DFT results

compound  space group  functional  remark  formation energy [eV/atom]
C4LiSn2  Amm2  PBEsol  doubtful: it includes the strain energy of another functional's geometry  0.73
CdMgTe2  P3m1  optB88-vdW  doubtful: it includes the strain energy of another functional's geometry  -0.70